Calculated properties

The W<sub>Hf</sub>-Al<sub>Hf</sub> associate in monoclinic hafnium oxide [No. 14] (charge -2, spin 3/2, about C1 symmetry, nucleus: Hf with 7 O at 1.99 to 2.29 Å, 3.83 Å from the atom with the most spin) was studied in hybrid DFT (HSE06) (remark: hardly checked against measurements for such a metal; the isotropic part lacks core polarization), where its ¹⁷⁷Hf isotropic hyperfine parameter a<sub>iso</sub> equals 5.61 MHz and its dipolar ¹⁷⁷Hf hyperfine coupling constant T (A∥ = a<sub>iso</sub> + 2T) equals -0.34 MHz.